Computed values

sphalerite TeZn, -3% biaxial strain in the (110) plane, other dimensions held / r2SCAN+D3(BJ) / elastic strain energy 21.12 meV per atom / average in-plane stress (tensile positive) -4.277 GPa
tetragonal GeN8Si4Zr (I-4), +0.8% biaxial strain in the (001) plane / GFN1-xTB (tight binding) / elastic strain energy 0.765 meV per atom / average in-plane stress (tensile positive) 1.364 GPa
orthorhombic ordered Mg0.5Zn0.5O (Pmn21), +1% biaxial strain in the (001) plane / PBEsol / elastic strain energy 0.896 meV per atom / average in-plane stress (tensile positive) 1.290 GPa
trigonal SSe2Zn3 (P3m1), +0.5% uniaxial strain along [1-100] / Stillinger-Weber (force field) / elastic strain energy 0.140 meV per atom / tension-positive uniaxial stress 0.402 GPa
orthorhombic I6K4Pb (Pbam), +3% uniaxial strain along [001] / LDA / elastic strain energy 2.441 meV per atom / tension-positive uniaxial stress 0.693 GPa
monoclinic CoGeNi3Si3 (Pm), +2.25% shear strain between [100] and [010] / GFN1-xTB (tight binding) (remark: doubtful: it relaxed to a cell whose proportions differ from the given one's by over 8%) / elastic strain energy 1.198 meV per atom / shear stress 1.286 GPa
cubic In2NaSr (Fm-3m), -2.4% uniaxial strain along [110] / PET-OMat-S (machine-learned potential) / elastic strain energy 1.479 meV per atom / tension-positive uniaxial stress -0.630 GPa
tetragonal ordered Sn0.5Ge0.5 (I-4m2), +0.5% biaxial strain in the (110) plane / GFN1-xTB (tight binding) / elastic strain energy 0.632 meV per atom / average in-plane stress (tensile positive) 0.919 GPa
MnFe3 (P4/mmm), +3% biaxial strain in the (100) plane, other dimensions held / PET-OMat-S (machine-learned potential) / elastic strain energy 23.08 meV per atom / average in-plane stress (tensile positive) 10.55 GPa
trigonal Ge5Si7 (P3m1), -1.5% biaxial strain in the (10-10) plane, other dimensions held / PBE / elastic strain energy 6.232 meV per atom / average in-plane stress (tensile positive) -3.165 GPa
trigonal ordered Cd0.25Zn0.75S (P3m1), -2.4% uniaxial strain along [1-100] / PET-OMat-S (machine-learned potential) / elastic strain energy 2.915 meV per atom / tension-positive uniaxial stress -1.782 GPa
tetragonal Ba2FeNbO6 (P4/mmm), +2.4% biaxial strain in the (001) plane / CHGNet 0.3.0 (machine-learned potential) / elastic strain energy 12.23 meV per atom / average in-plane stress (tensile positive) 5.768 GPa